First-principles data

Within rev-vdW-DF2//r2SCAN+rVV10, the reaction O-H* + Ti(NMe2)4 → O-Ti(NMe2)3* + HNMe2 (first ligand exchange) on Si0.5Ge0.5(100) with Si–OH and Ge–H on each Si–Ge dimer, placed on alternate sides of the dimer row (1.22 nm² cell) (remark: r2SCAN+rVV10 missed its lab check on barriers; one random arrangement of the alloy) is found to have an Ea from the adsorbed state of 0.02 eV, a TS energy vs. separated reactants of -0.85 eV, a reverse activation barrier measured from the adsorbed final state of 0.76 eV and an effective energy barrier including the desorption step (largest climb from any state to any later state) of 0.23 eV.
La on Al's site next to Mg on Al's site in α-Al2O3 (R-3c) (in its lowest form at each charge) was studied in HSE06 (remark: not checked against measurements), where its relaxation volume ΔV_rel of the 0 charge state equals 21.3 Å^3.
Within HSE06 ΔSCF on r2SCAN geometries, a complex of a substitutional In dopant and an interstitial H atom (In_Ge–H_i) in germanium (at the measured lattice, charge 0, atom: Ge with 1 H at 1.57 Å and 3 Ge at 2.43 Å, 1.6 Å from the defect) (remark: such values missed their lab check; one k-point can split like atoms by about 0.3 eV) is found to have a change in germanium 2p binding energy from its perfect-crystal value of 0.26 eV.
Within r2SCAN+rVV10 on rev-vdW-DF2 geometries, an ordered monolayer of the thiol C11H25NS (R-SH → RS* + ½ H2, R = 11-aminoundecyl) on pristine RuAl(110) (3.99 molecules per nm², 1 per cell) (remark: this kind of calculation missed its lab check; r2SCAN+rVV10's magnetism here may be an artefact; such changes were mostly too negative) is found to have a work function change upon coating of -0.46 eV.
Within PBEsol, trinickel aluminide (No. 221) (L12 structure, in shear on (111) along [11-2], other stresses relaxed) (remark: past the first instability in PBEsol) is found to have a lowest vibrational frequency of a small supercell strained 14% in shear (rigid translations removed, imaginary shown as negative) of -0.80 THz.
Within r²SCAN, an O atom (bonded to 1 In, 1 Ga and 1 Zn; 3.74 Å from the defect) at interstitial H (charge -1; as H on metal; nearest metals Zn at 1.7 Å, In at 2.0 Å, Zn at 2.8 Å, In at 3.3 Å and Zn at 3.4 Å) in non-crystalline In–Ga–Zn oxide with [In]:[Ga]:[Zn] = 1:1:4 (remark: not checked against measurements; a learned potential made the glass; usually not the lowest form at this charge; without the cell's charged background, about 0.2 eV higher per unit of positive charge; with the core hole its sign may differ) is found to have an initial-state O 1s core-level binding energy shift relative to the O average in the defect-free film of -0.47 eV and an O 1s BE shift (initial state only, same atom, defective minus pristine) of -0.01 eV.
Within r²SCAN, an O atom (bonded to 3 In; 3.21 Å from the defect) at an O vacancy (charge 0; the missing O was bonded to 3 In and 1 Zn; nearest metals In at 2.0 Å, In at 2.2 Å, In at 2.5 Å, Zn at 3.3 Å and In at 3.5 Å) in a-InZnO (In:Zn = 5:1) (remark: not checked against measurements; a learned potential made the glass; it may ionize in a larger cell; with the core hole its sign may differ) is found to have an initial-state O 1s core-level binding energy shift relative to the O average in the defect-free film of 0.31 eV and an O 1s BE shift (initial state only, same atom, defective minus pristine) of 0.03 eV.
Fe on Ga's site next to Li on Ga's site in wurtzite GaN (P63mc) (charge -2, spin 5/2, about Cs symmetry, nucleus: Ga with 4 N at 1.93 to 1.96 Å, 3.21 Å from the atom with the most spin, mean of 2 alike) was studied in HSE06 (remark: the isotropic part lacks core polarization), where its A_iso(⁶⁹Ga) equals 7.39 MHz and its axial hyperfine coupling constant b of ⁶⁹Ga (with A∥ = a + 2b) equals 0.84 MHz.
the gas-phase dissociative electron attachment e⁻ + MgCp(OtBu) → MgCp + OtBu⁻ was studied in r2SCAN-D4//ωB97X-D3(BJ) (remark: not checked against measurements), where its thermodynamic energy threshold E_thr at 0 K equals 2.21 eV.
Within HSE06-D3(BJ)//r2SCAN+rVV10, the ligand transfer F* + SiHCl(CH3)2 → Cl* + SiHF(CH3)2, which hands Cl to a top Y atom (originally bonded to 3 O and 3 F) on fluorinated (111)-oriented slab of bixbyite Y2O3 with 3.1 × 10¹⁴ fluorine atoms per cm² (1.94 nm² cell) (remark: not checked against measurements) is found to have an energy of reaction between the separated reactants and the separated products of -0.47 eV, an energy of the adsorbed products relative to the separated reactants, before desorption of -1.32 eV and an energy to desorb the gaseous product of 0.85 eV.
The band of the Si-H stretch of SiH bonded to three Si (one mode per cell) at the reacting site before the step Cl* + H* → HCl(g) (at the two atoms of one dimer (Si-Cl and Si-H)) on otherwise clean Si(001)-2×1 (2.4 nm² cell) was studied in r2SCAN+rVV10 (remark: not checked against measurements), where its infrared band strength per cell for out-of-plane polarisation equals 12 km/mol.
Within rev-vdW-DF2, the elementary step RhCl(CO)2* → Rh(CO)2* + Cl* on B-covered Rh(211) with 10.3 preadsorbed B atoms per nm² (1.07 nm² cell) is found to have a dTS(Rh-Cl), breaking bond of 3.17 Å, an imaginary frequency of the transition state (magnitude, rigid slab) of 55 cm^-1, a net Bader charge of the adsorbate at the transition state of -0.71 e and a change in forward activation energy on including zero-point energy of -0.01 eV.